{"compound": "Cs2AuCuSe2(010)", "space_group": "No. 12", "system": "film thickness 10.8 Å", "method": "SG4", "CBM depth below vacuum [eV]": 1.0}
{"compound": "Ti2Sn2SSe7", "space_group": "No. 156", "system": "neutral V_Sn center (site 1 of 2), supercell size: 36 atoms", "method": "LDA", "calculated HOMO-LUMO gap [eV]": 0.000}
{"compound": "PdPt6", "space_group": "C2/m", "method": "SCAN+rVV10", "remark": "doubtful: it includes the strain energy of another functional's geometry", "formation energy per atom [eV/atom]": 0.0}
{"compound": "LaPdSn2", "space_group": "Cmcm", "system": "(001) surface, 9.3 Å film", "method": "rMS-RPBEl", "E_vac − EF [eV]": 3.8}